{"formula": "C6H8 (1,3-cyclohexadiene) adlayer on Ru(10-11)", "case": "0.93 nm² cell, chd: 1,3-cyclohexadiene", "xc": "RPBE//rev-vdW-DF2", "remark": "not checked against measurements; at best metastable in rev-vdW-DF2", "mean adsorption energy per adsorbate (negative if bound) (1.1 per nm²) [eV]": -0.89}
{"formula": "disilicon dinitride oxide", "sg": "Cmc21", "case": "Si-site Li (LiSi)", "xc": "r2SCAN", "distance from the Li atom to its nearest neighbour, O (charge -1) [Å]": 1.72, "displacement of the Li atom from the lattice site (charge -1) [Å]": 0.20, "distance from the Li atom to its nearest neighbour, O (charge -2) [Å]": 1.74, "displacement of the Li atom from the lattice site (charge -2) [Å]": 0.24, "distance from the Li atom to its nearest neighbour, O (charge -3) [Å]": 1.78, "displacement of the Li atom from the lattice site (charge -3) [Å]": 0.11}